Computed values

AlAs2In3P2 (C2), neutral P-on-In antisite (P_In) (site 2 of 2), simulation box of 32 atoms / r2SCAN / mean radial displacement of the defect's first coordination shell (positive outward): -0.107 Å / largest displacement of a host atom: 0.151 Å
Ag7Cu (I4/mmm), neutral missing Cu atom (V_Cu), simulation box of 32 atoms / r2SCAN / mean radial displacement of the defect's first coordination shell (positive outward): -0.001 Å / largest displacement of a host atom: 0.015 Å
CaGaPt (P-6m2), neutral Pt-on-Ga antisite (Pt_Ga), simulation box of 36 atoms / r2SCAN / mean radial displacement of the defect's first coordination shell (positive outward): 0.144 Å / largest displacement of a host atom: 0.177 Å
AgCuFe2O4 (P-6m2), neutral Cu-on-Fe antisite (Cu_Fe), simulation box of 32 atoms / r2SCAN (remark: doubtful) / mean radial displacement of the defect's first coordination shell (positive outward): -0.011 Å / largest displacement of a host atom: 0.022 Å
ordered Sn0.25Ge0.75Te (R3m), neutral missing Ge atom (V_Ge), simulation box of 32 atoms / r2SCAN / mean radial displacement of the defect's first coordination shell (positive outward): 0.067 Å / largest displacement of a host atom: 0.203 Å
Hf2S5Te3Zr2 (P1), neutral Te-on-S antisite (Te_S) (site 4 of 5), simulation box of 24 atoms / r²SCAN+D3(BJ) / mean radial displacement of the defect's first coordination shell (positive outward): 0.089 Å / largest displacement of a host atom: 0.116 Å
ordered Hg0.5Zn0.5Te (P1), neutral missing Te atom (V_Te) (site 1 of 6), simulation box of 24 atoms / HSE06 / mean radial displacement of the defect's first coordination shell (positive outward): -0.278 Å / largest displacement of a host atom: 2.825 Å
AuBiLa (P6_3/mmc), neutral missing Au atom (V_Au), simulation box of 36 atoms / r2SCAN / mean radial displacement of the defect's first coordination shell (positive outward): -0.101 Å / largest displacement of a host atom: 0.119 Å
VTaCSi (P-3m1), neutral Ta vacancy, 32-atom cell / r2SCAN / mean radial displacement of the defect's first coordination shell (positive outward): -0.007 Å / largest displacement of a host atom: 0.147 Å
Y2IrPd3Ga4 (P-4m2), neutral Pd vacancy (4-fold site), 30-atom cell / r2SCAN / mean radial displacement of the defect's first coordination shell (positive outward): -0.349 Å / largest displacement of a host atom: 0.377 Å
ScPtPd6 (P4/mmm), neutral Pt vacancy, 32-atom cell / r2SCAN / mean radial displacement of the defect's first coordination shell (positive outward): -0.020 Å / largest displacement of a host atom: 0.031 Å
BaGa2SiSe6 (P1), neutral Ga vacancy (site 2 of 2), 30-atom cell / r2SCAN / mean radial displacement of the defect's first coordination shell (positive outward): -0.306 Å / largest displacement of a host atom: 1.215 Å
HfS6Sn2 (P-3m1), neutral missing Hf atom (V_Hf), simulation box of 36 atoms / r²SCAN+D3(BJ) / mean radial displacement of the defect's first coordination shell (positive outward): -0.017 Å / largest displacement of a host atom: 0.078 Å
beta-technetium trichloride, neutral missing Cl atom (V_Cl) (site 2 of 2), simulation box of 32 atoms / r²SCAN+rVV10 / mean radial displacement of the defect's first coordination shell (positive outward): 0.055 Å / largest displacement of a host atom: 0.152 Å
HfZrCN (P4mm), neutral Zr-on-Hf antisite (next to 1 C and 5 N), 48-atom cell / r2SCAN / mean radial displacement of the defect's first coordination shell (positive outward): 0.033 Å / largest displacement of a host atom: 0.037 Å
Ga5InSr5 (P-6m2), neutral missing Ga atom (V_Ga) (4-fold site), simulation box of 33 atoms / r2SCAN / mean radial displacement of the defect's first coordination shell (positive outward): -0.086 Å / largest displacement of a host atom: 0.211 Å
Ge4SnSr2Zn3 (P-4m2), neutral Sr-on-Zn antisite (Sr_Zn) (4-fold site), simulation box of 30 atoms / r2SCAN / mean radial displacement of the defect's first coordination shell (positive outward): 0.239 Å / largest displacement of a host atom: 0.251 Å
Cd8S3Se3Te2 (Pm), neutral Se-on-S antisite (Se_S) (site 1 of 2), simulation box of 32 atoms / r2SCAN / mean radial displacement of the defect's first coordination shell (positive outward): 0.086 Å / largest displacement of a host atom: 0.091 Å
NaAg3HfS4 (P-43m), neutral Na vacancy, 36-atom cell / r2SCAN / mean radial displacement of the defect's first coordination shell (positive outward): 0.058 Å / largest displacement of a host atom: 0.058 Å
ordered ZnS0.5Te0.5 (R3m), neutral S-on-Te antisite (S_Te), simulation box of 28 atoms / r2SCAN / mean radial displacement of the defect's first coordination shell (positive outward): -0.218 Å / largest displacement of a host atom: 0.226 Å
Ga5InP6 (P2), neutral In-on-Ga antisite (In_Ga) (site 1 of 3), simulation box of 24 atoms / r2SCAN / mean radial displacement of the defect's first coordination shell (positive outward): 0.126 Å / largest displacement of a host atom: 0.137 Å
Rb3S2Se2Ta (Fmm2), neutral missing Rb atom (V_Rb) (next to 4 S and 2 Se), simulation box of 32 atoms / r2SCAN / mean radial displacement of the defect's first coordination shell (positive outward): 0.075 Å / largest displacement of a host atom: 0.213 Å
MoRuTaTi (F-43m), neutral Ru-on-Ti antisite (Ru_Ti), simulation box of 32 atoms / r2SCAN / mean radial displacement of the defect's first coordination shell (positive outward): -0.011 Å / largest displacement of a host atom: 0.064 Å
InNi2Y (P6_3/mmc), neutral missing Ni atom (V_Ni), simulation box of 32 atoms / r2SCAN / mean radial displacement of the defect's first coordination shell (positive outward): 0.021 Å / largest displacement of a host atom: 0.204 Å
In3Ga5Te4Se4 (Pm), neutral In-on-Ga antisite (next to 1 Ga and 3 Se), 32-atom cell / r²SCAN+D3(BJ) / mean radial displacement of the defect's first coordination shell (positive outward): 0.144 Å / largest displacement of a host atom: 0.155 Å
TiTa2Ru6Al3 (P-3m1), neutral Ta vacancy, 36-atom cell / r2SCAN / mean radial displacement of the defect's first coordination shell (positive outward): -0.053 Å / largest displacement of a host atom: 0.105 Å
As3In4N (P-4m2), neutral missing In atom (V_In) (next to 4 As), simulation box of 32 atoms / r2SCAN / mean radial displacement of the defect's first coordination shell (positive outward): -0.354 Å / largest displacement of a host atom: 0.363 Å
Al3As3GaP (Pmm2), neutral missing As atom (V_As) (next to 4 Al), simulation box of 32 atoms / r2SCAN / mean radial displacement of the defect's first coordination shell (positive outward): -0.226 Å / largest displacement of a host atom: 0.330 Å
Au9Mg2Zn (P4/mmm), neutral missing Au atom (V_Au) (site 1 of 4), simulation box of 24 atoms / r2SCAN / mean radial displacement of the defect's first coordination shell (positive outward): -0.051 Å / largest displacement of a host atom: 0.085 Å
As2MgPd4 (P1), neutral As-on-Mg antisite (As_Mg) (12-fold site), simulation box of 28 atoms / r2SCAN / mean radial displacement of the defect's first coordination shell (positive outward): 0.002 Å / largest displacement of a host atom: 0.287 Å
CuIn5Y (P4/mmm), neutral In-on-Cu antisite (In_Cu), simulation box of 28 atoms / r2SCAN / mean radial displacement of the defect's first coordination shell (positive outward): 0.144 Å / largest displacement of a host atom: 0.147 Å
tavorite-type FLiNiO4S, neutral missing S atom (V_S), simulation box of 32 atoms / HSE06 / mean radial displacement of the defect's first coordination shell (positive outward): -0.220 Å / largest displacement of a host atom: 1.618 Å